When In on Ga's site next to interstitial Li in wurtzite GaN [P63mc] (charge +1, atom: Li with 3 N at 1.89 to 1.95 Å and 6 Ga at 2.29 to 2.43 Å, part of the defect) is calculated with HSE06 ΔSCF on r2SCAN geometries (remark: such values missed their lab check, which had only other elements), the Li 1s core-level binding energy shift relative to substitutional Li on the Ga site in charge state -2 is 3.79 eV.